First-principles data

At the PBEsol on r2SCAN geometries level, a single Ni interstitial in H-free a-SiOC containing 9% C (charge q = +2, E$_{F}$ − E$_{VBM}$ = E$_{g}$/2, mean of the per-cell minimum-energy sites) (remark: not checked against measurements; the glass is a bond-switching model) shows an incorporation energy with respect to bulk Ni of 4.87 eV and a formation energy with μ_Ni set to the energy of an isolated Ni atom of -0.59 eV. According to HSE06-D3(BJ)//r2SCAN+rVV10, the reaction Si4H10(g) → Si2H5* + Si2H5* (dissociative adsorption) at neighbouring atoms of two dimers in one row (bare Si and bare Si) on otherwise H-covered Si(001)-2×1 (2.36 nm² cell) (remark: r2SCAN+rVV10 missed its lab check on barriers; a barrierless path may exist) has a barrier height referenced to the adsorbed state of 0.40 eV, an E$_{TS}$ relative to separated reactants of -0.63 eV, a reverse barrier height E$_{b}$,rev of 2.50 eV and a maximum uphill energy along the reaction pathway, from any state to any later one of 0.40 eV. According to DD-PBE0 on HSE06 geometries, oxygen-site sulfur neighboring oxygen-site carbon in m-hafnia (charge +1, spin 1/2, on the O site with 3 Hf at a mean 2.08 Å and the O site with 3 Hf at a mean 2.08 Å, about C1 symmetry, nucleus: O with 3 Hf at 2.04 to 2.27 Å, 2.71 Å from the atom with the most spin) has a ¹⁷O A$_{iso}$ of -6.91 MHz, an A$_{dip}$(¹⁷O) (A∥ = A$_{iso}$ + 2A_dip) of -5.27 MHz, an eQV_zz/h at the ¹⁷O nucleus of 0.99 MHz and a Voronoi spin population of the atom of 0.035 electrons. At the DD-PBE0 on HSE06 geometries level, gallium-site rhenium in wurtzite gallium nitride in P6$_{3}$mc (charge +1, spin 1/2, about Cs symmetry, nucleus: Ga with 4 N at 1.93 to 1.97 Å, 3.15 Å from the atom with the most spin) (remark: the isotropic part lacks core polarization) shows a ⁶⁹Ga isotropic hyperfine coupling of -7.93 MHz and an anisotropic part (A∥ − a$_{iso}$)/2 of the ⁶⁹Ga hyperfine interaction of 0.50 MHz. At the HSE06-D3(BJ)//r2SCAN+rVV10 with a ωB97M-V cluster correction level, the etch step (*NH)2(*O)SiF + HF(g) + NH3(g) → (*NH)2SiF2 + *OH + NH3(g) (HF breaking the Si-O back bond, with NH3 as the proton's relay; NH in place of two of the site's O neighbours) on α-cristobalite SiO2(101) with 4.9 single silanols per nm² (1.63 nm² cell) (remark: not checked against measurements) shows a ΔE$_{rxn}$ with reactants and products at infinite separation of 0.06 eV. According to DFT (PBEsol), Co at the coincidence interface of Rh(111) with bcc Ta(110) (one solute atom per 0.75 nm², matched at 6:5 surface cells, rotated by 19.5°, Ta strained by -0.4% and -2.4%) (remark: the same calculation in r2SCAN missed its lab check; an idealized interface, with no sites tried inside the Ta; the conductor would break within itself first) has a Rice-Wang embrittlement energy per solute atom, signed negative for embrittlers and positive for cohesion enhancers, solute ending up on the Ta fracture surface of 0.16 eV. According to DFT (r2SCAN), Ca on Al's site next to Ca on Al's site in alpha-Al2O3 in R-3c (in its lowest form at each charge) (remark: not checked against measurements) has an algebraically smallest eigenvalue of P$_{ij}$, the elastic dipole tensor, in the 0 charge state (positive if the crystal expands) of 29.4 eV, a second-largest principal component of the elastic dipole tensor for charge state 0 (positive if the defect expands the lattice) of 40.1 eV and an elastic dipole tensor, max. principal value (q = 0, > 0 for expansion) of 51.1 eV. According to DFT (r2SCAN), an O atom (bonded to 2 Ga and 2 Zn; 3.10 Å from the defect) at interstitial H (charge -1; as H on metal; nearest metals Zn at 1.6 Å, Zn at 2.0 Å, Zn at 2.4 Å, Ga at 2.5 Å and Ga at 2.9 Å) in amorphous Ga-Zn-O with Ga:Zn = 1:2 (remark: not checked against measurements; a learned potential made the glass; usually not the lowest form at this charge; includes a lasting rearrangement of the glass; without the cell's charged background, about 0.2 eV higher per unit of positive charge; with the core hole its sign may differ) has an initial-state O 1s core-level shift (CLS) from the mean O binding energy in the defect-free film of 0.16 eV and an initial-state O 1s core-level binding energy shift relative to the same atom in the defect-free structure of 0.04 eV. At the LC-ωPBE-D3(BJ)/SMD//B3LYP-D4 level, In-P bond oxidation in an aqueous medium with H$_{2}$O$_{2}$ as the oxidizing agent (InP represented by an In(OH)$_{2}$(H$_{2}$O)-PH$_{2}$ cluster) (1 explicit waters beyond the reactants, c(etchant) = 1 mol/L, multistep oxidation) (remark: this method missed its lab check; in ωB97M-V/SMD it lies below a neighboring minimum, so is no barrier from that side; includes the metal's uptake of water; the metal may hold too few waters) shows a free energy of the third transition state (2 hydrogen transfers) relative to the isolated reactants at 25 °C of -306.6 kJ/mol. At the r2SCAN with semicore states level, an O atom (bonded to 1 Ga and 3 Zn at 1.87 to 2.00 Å) in a-In–Ga–Zn–O with cation ratio In:Ga:Zn = 1:1:4 (quenched structure 5, no defects) (remark: such values missed their lab check; a learned potential made the glass) shows a ¹⁷O quadrupole coupling C_Q (eQV_zz/h) of 2.15 MHz. According to DFT (r2SCAN), tantalum-site niobium in rock salt tantalum carbide in Fm-3m (remark: not checked against measurements) has a relaxation volume of 0.3 Å^3, a dE_f/dε for biaxial strain in the (001) plane, tension positive of -11 meV/% and a strain derivative of the defect formation energy under uniaxial tension along [100] of -5 meV/%. At the DFT (LDA) level, antipolar orthorhombic (Pbca) HfO2 with N on 1.56% of the anion sites and H on 1.56% of the anion sites (no applied stress or strain, modeled with a Hf$_{32}$O$_{62}$NH cell) (remark: not checked against measurements) shows a relative energy (polar Pca2_1 phase = 0) of -17.2 meV per formula unit. According to r2SCAN-D4/SMD//B3LYP-D4, the aqueous cleavage of the Zr-O bond of Zr(OH)2F-OZr(OH)3 (a cluster model of ZrO2) by H2O2 (keeping its O-O bond) (3 further explicit waters, etchant at 1 mol/L, a path on which the metal first binds the new group) (remark: this method missed its lab check; includes the metal's uptake of water; the metal may hold too few waters; forms with a further bridge, which can be much lower, were left out) has a Gibbs energy ΔG of the 2-fold H-transfer transition state TS4 referenced to the separate reactants at 25 °C of -79.9 kJ/mol, a ΔG(INT4) vs. separated reactants, bond intact and a new non-water ligand on the metal, 25 °C of -117.2 kJ/mol, a ΔG of TS5 (Zr–O cleavage) vs. separated reactants at 25 °C of -69.3 kJ/mol and a ΔG$_{PC}$ relative to isolated reactants (T = 25 °C) of -91.5 kJ/mol. According to DFT (r2SCAN), an O atom (bonded to 5 Zn; 3.92 Å from the defect) at interstitial H (charge -1; as H on metal; nearest metals Zn at 1.8 Å, Zn at 1.8 Å, Zn at 2.6 Å, Zn at 2.8 Å and Zn at 2.8 Å) in amorphous Ga-Zn-O with Ga:Zn = 1:5 (remark: not checked against measurements; a learned potential made the glass; usually not the lowest form at this charge; without the cell's charged background, about 0.2 eV higher per unit of positive charge; with the core hole its sign may differ) has an initial-state O 1s core-level shift (CLS) from the mean O binding energy in the defect-free film of -0.42 eV and an initial-state O 1s core-level binding energy shift relative to the same atom in the defect-free structure of -0.14 eV. At the DFT (r2SCAN) level, interstitial hydrogen neighboring an arsenic-on-gallium antisite defect in cubic gallium arsenide (charge +1, C3v symmetry, local vibrational mode: the highest of 2, mainly a stretch of As-H) shows a ν$_{anh}$(0→1) of the uncoupled mode of 2010 cm-1, an anharmonic first-overtone frequency of 3925 cm-1, an anharmonic fundamental wavenumber with deuterium substituted for hydrogen of 1449 cm-1, a hydrogen-to-deuterium ratio of anharmonic vibrational wavenumbers of 1.387 and a (ν$_{anh}$ − ν$_{harm}$)/ν$_{harm}$ of -4.6 %. At the r2SCAN + a Boltzmann size-effect model level, D1a Ni$_{4}$W ((111)-oriented single crystal, current in the (111) plane at 90° to [10-1], completely diffuse boundary scattering at the surfaces) (remark: not checked against measurements; its bulk resistivity comes from a calculation that missed its lab check) shows a thin-film resistivity at 295 K and 5 nm thickness of 46.8 micro-ohm cm, a thin-film resistivity at 295 K and 10 nm thickness of 38.3 micro-ohm cm and a thin-film resistivity at 295 K and 20 nm thickness of 34.1 micro-ohm cm.